interstitial H in a stack of monoclinic HfO2(001) between TiN(111) electrodes, 8.2 Å from the electrode's outer plane at interface 1, in the monoclinic HfO2, 6.3×10¹³ per cm² / LAK (remark: one site in one model) / defect-induced gain in Bader electrons of the electrode 0.03 / hydrogen Bader charge -0.57 e
interstitial B in the stack Mo(110)/amorphous SiO₂/Mo(110), with 1.8 additional O/nm², 1.7 Å from the outermost atomic plane of the electrode at interface 1, 8.9×10¹³ cm⁻² / LAK (remark: one site in one model) / defect-induced gain in Bader electrons of the electrode 0.54 / boron Bader charge 1.16 e
H-for-O substitution in a monoclinic ZrO₂(010) stack with TiN(001) electrodes on both sides and 5.5 extra O per nm², at interface 1, 2.0 Å away from the last atomic plane of the electrode, bonded to 1×Ti and 2×Zr, 9.2×10¹³ cm⁻² / DFT-r2SCAN (remark: one site in one model; the defect moves or rebonds away from this site; includes another atom's leaving its site) / defect-induced gain in Bader electrons of the electrode 1.53 / d_min of the H atom (bond to O) 1.02 angstrom / hydrogen Bader charge 0.63 e
O vacancy in W(110)/m-HfO₂(010)/W(110), within the monoclinic HfO₂ layer, d = 4.2 Å from the electrode's outermost plane, interface 1, 3 Hf neighbours, 9.4×10¹³ cm^-2 / DFT-HSE06 (remark: one site in one model) / defect-induced gain in Bader electrons of the electrode 0.40 / nearest Hf-Hf distance spanning the vacancy 3.81 angstrom
interstitial H in a stack of orthorhombic Hf0.5Zr0.5O2 between TiN(111) electrodes with 5.6 more O per nm², 2.5 Å from the outermost atomic plane of the electrode at interface 1, 6.3×10¹³ cm⁻² / DFT-PBEsol (remark: one site in one model) / defect-induced gain in Bader electrons of the electrode -0.33 / hydrogen Bader charge -0.49 e
O interstitial in a TaN(001)/monoclinic HfO₂(001)/TaN(001) stack, 1.9 Å from the outermost atomic plane of the electrode at interface 1, 7.5×10¹³ cm⁻² / DFT-r2SCAN (remark: one site in one model; the defect moves or rebonds away from this site) / defect-induced gain in Bader electrons of the electrode -0.01 / d_min of the O atom (bond to Hf) 2 angstrom / oxygen Bader charge -1.30 e
O vacancy in a sandwich of amorphous HfO₂ between Ti₃AlC(001) electrodes, site in the amorphous HfO₂ film with 3 Hf bonds, 3.6 Å from the electrode's outermost plane at interface 2, 7.2×10¹³ cm⁻² / DFT-HSE06 (remark: one site in one model; includes a false magnetism of the electrode) / defect-induced gain in Bader electrons of the electrode 0.09 / nearest Hf-Hf distance spanning the vacancy 3.25 angstrom
Nb on Al's site in a stack of amorphous Al2O3 between Mo(110) electrodes, 2.4 Å from the electrode's outer plane at interface 1, at a site bonded to 4 O, 8.9×10¹³ per cm² / DFT-PBEsol (remark: one site in one model; includes another atom's leaving its site) / defect-induced gain in Bader electrons of the electrode 0.36 / niobium Bader charge 1.93 e